At the r2SCAN level, 197Au Mössbauer spectroscopy of cubic AuZn (P2$_{1}$3, cubic) shows a gold quadrupole splitting Δ of -0.53 mm/s, a principal EFG component V$_{zz}$ at the Au site of -5.02 ×10²¹ V/m² and a η of the EFG at Au of 0.00.
At the r2SCAN level, rhombohedral Sc$_{4}$MgRhIr$_{2}$ (R$\bar{3}$m, rhombohedral) shows a principal EFG component V$_{zz}$ at the Ir site of -3.13 ×10²¹ V/m², a η of the EFG at Ir of 0.00, an abs(C$_{Q}$) for Ir of 61.8 MHz and a highest-frequency Ir NQR line of 30.9 MHz.
According to r2SCAN+rVV10 with HSE06 band edges, hexagonal MoSe$_{2}$(0001)/rhombohedral Ge$_{4}$As$_{2}$Te$_{7}$(0001) has a VBO (MoSe$_{2}$ relative to Ge$_{4}$As$_{2}$Te$_{7}$) of -0.66 eV and a CBO (MoSe$_{2}$ relative to Ge$_{4}$As$_{2}$Te$_{7}$) of 0.60 eV.
At the r2SCAN+rVV10 level, 121Sb Mössbauer spectroscopy of rhombohedral PbSb$_{2}$Te$_{4}$ (R$\bar{3}$m, rhombohedral) shows an electric quadrupole interaction parameter eQV_zz for antimony of 0.20 mm/s, a principal EFG component V$_{zz}$ at the Sb site of -0.46 ×10²¹ V/m² and a η of the EFG at Sb of 0.00.
According to r2SCAN, tetragonal Ca$_{2}$Cu$_{3}$AuGe$_{4}$ (P$\bar{4}$m2, tetragonal) has an abs(C$_{Q}$) for Au of 41.6 MHz and a highest-frequency Au NQR line of 20.8 MHz.
According to r2SCAN+rVV10 and r2SCAN, trigonal Sr$_{2}$CaSe$_{3}$ (P$\bar{3}$m1, trigonal) has a hole polaron effective mass of 1.1 m_0.
According to r2SCAN, Pd2Cu3Au (P4/mmm) has a η of the EFG at Pd of 0.00, an abs(C$_{Q}$) for Pd of 0.696 MHz, a highest-frequency Pd NQR line of 0.209 MHz, a principal EFG component V$_{zz}$ at the Au site of -8.23 ×10²¹ V/m², a η of the EFG at Au of 0.00 and an abs(C$_{Q}$) for Au of 109 MHz.
At the HSE06 level, the Os$_\text{Si}$ defect in silicon-nitrogen glass (42.9 at.% Si and 57.1 at.% N) (site-averaged) (remark: this method missed its lab check in oxides; a learned potential made the glass; often inside a band) shows a vertical transition level (-1 → -2) relative to the valence band maximum of 4.06 eV and an E$_{c}$ − E$_{vert}$(-1→-2) of 0.15 eV.